Computed values

rVV10 run on Be2Pd3 (Fmmm) (remark: doubtful: the average over energy may be far from the value at the Fermi level itself, and can even change the other way) finished: electronic density of states near the Fermi level (within about 0.4 eV) = 0.285 states/eV per atom
rVV10 run on In2Al4N3Sb3 (P3m1) finished: electronic density of states near the Fermi level (within about 0.4 eV) = 0.277 states/eV per atom
PBEsol run on NiIrCo (P3m1), shear strain of +1.5% between the [0001] and [11-20] directions (remark: doubtful) finished: electronic density of states near the Fermi level (within about 0.4 eV) = 1.406 states/eV per atom, maximum site-projected spin moment = 1.604 μB, strain-induced change in total energy = 1.022 meV per atom, σ_shear = 1.825 GPa
LAK run on In6AlP5As2 (I4mm) finished: electronic density of states near the Fermi level (within about 0.4 eV) = 0.352 states/eV per atom
PBE run on In3Li5O4 (P2) finished: electronic density of states near the Fermi level (within about 0.4 eV) = 0.134 states/eV per atom
r2SCAN run on LaMoSb3 (Pbcm) finished: electronic density of states near the Fermi level (within about 0.4 eV) = 0.542 states/eV per atom
PBE run on C14 HfFe2 (P6_3/mmc), at 15 GPa finished: electronic density of states near the Fermi level (within about 0.4 eV) = 0.987 states/eV per atom, spin polarisation near the Fermi level = -8.73 %, maximum site-projected spin moment = 1.533 μB
PBEsol run on Co3NiSi8 (R-3m), -3% biaxial strain parallel to (0001), zero out-of-plane strain finished: electronic density of states near the Fermi level (within about 0.4 eV) = 0.244 states/eV per atom, strain-induced change in total energy = 34.46 meV per atom, mean biaxial stress (tension positive) = -15.59 GPa
PBEsol run on MnPtAgPb (F-43m) finished: electronic density of states near the Fermi level (within about 0.4 eV) = 0.422 states/eV per atom, spin polarisation near the Fermi level = -16.87 %, maximum site-projected spin moment = 3.936 μB
LDA run on Ti3VO8 (Cm), +1% (001) biaxial strain finished: electronic density of states near the Fermi level (within about 0.4 eV) = 0.241 states/eV per atom, spin polarisation near the Fermi level = 77.62 %, maximum site-projected spin moment = 0.866 μB
PBE+D3(BJ) run on V3ZrSe6Te2 (Pm), in the Hf3ZrSe6Te2 lattice finished: electronic density of states near the Fermi level (within about 0.4 eV) = 0.695 states/eV per atom, spin polarisation near the Fermi level = 62.50 %, maximum site-projected spin moment = 1.523 μB
PBEsol run on YCr5Fe7 (Imm2), +2% biaxial strain in the (001) plane, other dimensions held finished: electronic density of states near the Fermi level (within about 0.4 eV) = 1.173 states/eV per atom, spin polarisation near the Fermi level = -4.48 %, maximum site-projected spin moment = 1.851 μB, mean biaxial stress (tension positive) = 8.299 GPa
r2SCAN run on Ta5W2C7 (R-3m), at 10 GPa finished: electronic density of states near the Fermi level (within about 0.4 eV) = 0.335 states/eV per atom
PBEsol run on Fe3Co10Pt (P3m1) finished: electronic density of states near the Fermi level (within about 0.4 eV) = 1.177 states/eV per atom, spin polarisation near the Fermi level = -38.47 %, maximum site-projected spin moment = 2.352 μB
r2SCAN run on AuAg9InSn (P4mm) finished: electronic density of states near the Fermi level (within about 0.4 eV) = 0.279 states/eV per atom
PBEsol run on HfV3O8 (C2/m) finished: electronic density of states near the Fermi level (within about 0.4 eV) = 0.529 states/eV per atom, spin polarisation near the Fermi level = 90.78 %, maximum site-projected spin moment = 1.015 μB
PBE run on Lu2CoRu5B4 (Cmmm) finished: electronic density of states near the Fermi level (within about 0.4 eV) = 0.638 states/eV per atom
PBE run on PdNi3 (R-3m), spins alternating (11-20) planes (remark: doubtful) finished: electronic density of states near the Fermi level (within about 0.4 eV) = 2.019 states/eV per atom
PBEsol run on V2STe2 (P-6m2), FM state finished: electronic density of states near the Fermi level (within about 0.4 eV) = 0.655 states/eV per atom, spin polarisation near the Fermi level = -28.47 %, maximum site-projected spin moment = 1.005 μB
r2SCAN run on TaNb3O8 (Pmmm), +1.5% biaxial strain parallel to (001), zero out-of-plane strain finished: electronic density of states near the Fermi level (within about 0.4 eV) = 0.459 states/eV per atom, strain-induced change in total energy = 9.881 meV per atom, mean biaxial stress (tension positive) = 8.841 GPa
AM05 run on In5Ga2Sb7 (R3m) (remark: doubtful) finished: electronic density of states near the Fermi level (within about 0.4 eV) = 0.049 states/eV per atom
PBE run on HfTi3Si8 (C222), -3.6% biaxial strain parallel to (001), zero out-of-plane strain finished: electronic density of states near the Fermi level (within about 0.4 eV) = 0.329 states/eV per atom, mean biaxial stress (tension positive) = -18.64 GPa
PBE run on Ti2GaS4 (Fd-3m), at 9 GPa finished: electronic density of states near the Fermi level (within about 0.4 eV) = 0.622 states/eV per atom
PBEsol run on W15Co (Pm-3m) (remark: doubtful) finished: electronic density of states near the Fermi level (within about 0.4 eV) = 0.630 states/eV per atom